Simulation summary

Crystal  Symmetry  Functional  Result
strontium magnesium platinum silicide (Sr2MgPt3Si4)  P-4m2, no. 115  DFT-r2SCAN  closest Pt–Si contact distance 2.45 Å; closest Mg–Si contact distance 2.61 Å; closest Sr–Si contact distance 3.25 Å
Sc-Pt-Ga compound Sc4Pt3Ga  R-3m, no. 166  DFT-r2SCAN  closest Sc–Pt contact distance 2.77 Å; closest Sc–Ga contact distance 2.88 Å
sodium silver plutonium bromide (NaAg2PuBr6)  R-3, no. 148  r2SCAN+rVV10  closest Ag–Br contact distance 2.84 Å; closest Pu–Br contact distance 2.88 Å; closest Na–Br contact distance 2.91 Å
Zr-Rh-Pd-In compound ZrRhPdIn  F-43m, no. 216  DFT-r2SCAN  closest Rh–In contact distance 2.83 Å; closest Zr–Pd contact distance 2.83 Å
calcium plutonium chloride (CaPu2Cl8)  C2/m, no. 12  r2SCAN+rVV10  closest Ca–Cl contact distance 2.70 Å; closest Pu–Cl contact distance 2.73 Å
zinc scandium sulfide (ZnSc5S8)  F-43m, no. 216  DFT-r2SCAN  closest Zn–S contact distance 2.37 Å; closest Sc–S contact distance 2.44 Å
ordered Ba0.75Ca0.25Pd2  R3m, no. 160  DFT-r2SCAN  Pd–Pd nearest-neighbor distance 2.75 Å; closest Ca–Pd contact distance 3.21 Å; closest Ba–Pd contact distance 3.22 Å
C5H5BF4KNO  Pbcm, no. 57  r2SCAN+rVV10  closest K–F contact distance 2.58 Å
Sc-Ni-Zn compound ScNi2Zn  Fm-3m, no. 225  DFT-r2SCAN  closest Ni–Zn contact distance 2.59 Å; closest Sc–Ni contact distance 2.59 Å
Ag(C6H6N4)(PF6)  P-1, no. 2  r2SCAN+rVV10  closest N–H contact distance 1.01 Å; closest C–H contact distance 1.08 Å; closest C–N contact distance 1.33 Å; C–C nearest-neighbor distance 1.39 Å; closest P–F contact distance 1.61 Å; closest Ag–N contact distance 2.09 Å
Y-Ni-Al compound YNi3Al2  P6/mmm, no. 191  DFT-r2SCAN  closest Ni–Al contact distance 2.40 Å; closest Y–Al contact distance 3.00 Å
Co-Zn-Ga compound Co2ZnGa  I4/mmm, no. 139  DFT-r2SCAN  closest Co–Ga contact distance 2.48 Å; closest Co–Zn contact distance 2.48 Å
strontium lutetium tungsten oxide (Sr2LuWO6)  C2/m, no. 12  r2SCAN+U  closest W–O contact distance 1.92 Å; closest Lu–O contact distance 2.18 Å; closest Sr–O contact distance 2.54 Å
Cs2FeGaS4  C2  r2SCAN+rVV10  closest Fe–S contact distance 2.28 Å; closest Ga–S contact distance 2.28 Å; closest Cs–S contact distance 3.61 Å
Mn-Ag-Al compound Mn2AgAl3  P4/mmm, no. 123  DFT-r2SCAN  closest Mn–Al contact distance 2.63 Å; Ag–Ag nearest-neighbor distance 2.81 Å
Sc-Ti-Mn compound ScTi2Mn9  R-3m, no. 166  DFT-r2SCAN  Mn–Mn nearest-neighbor distance 2.39 Å; closest Ti–Mn contact distance 2.80 Å; closest Sc–Mn contact distance 2.97 Å
VS2Cl2  C2/m, no. 12  r2SCAN+rVV10  S–S nearest-neighbor distance 1.98 Å; closest V–S contact distance 2.41 Å; closest V–Cl contact distance 2.44 Å
Ba2Sr4Sb3F2  I4/mmm, no. 139  r2SCAN+rVV10  closest Sr–F contact distance 2.57 Å; closest Ba–F contact distance 2.89 Å; closest Sr–Sb contact distance 3.33 Å
Ba2GaGeTe5  Cmc21, no. 36  r2SCAN+rVV10  closest Ga–Te contact distance 2.60 Å; closest Ge–Te contact distance 2.66 Å; closest Ba–Te contact distance 3.43 Å
YRhGa  Pnma  DFT-r2SCAN  closest Rh–Ga contact distance 2.55 Å; closest Y–Rh contact distance 2.93 Å
C10H10BrO5P  P-1  r2SCAN+rVV10  closest H–O contact distance 1.00 Å; closest C–H contact distance 1.08 Å; closest C–O contact distance 1.23 Å; C–C nearest-neighbor distance 1.35 Å; closest P–O contact distance 1.51 Å; closest C–Br contact distance 1.89 Å
rubidium thallium indium fluoride (Rb2TlInF6)  R-3, no. 148  DFT-r2SCAN  closest In–F contact distance 2.08 Å; closest Tl–F contact distance 2.69 Å; closest Rb–F contact distance 2.80 Å
Zr-Rh-Sn compound Zr3Rh4Sn  Pm, no. 6  DFT-r2SCAN  closest Zr–Rh contact distance 2.61 Å; closest Rh–Sn contact distance 2.69 Å
Sc3GeTe2  C2/c, no. 15  DFT-r2SCAN  closest Sc–Ge contact distance 2.72 Å; closest Sc–Te contact distance 2.90 Å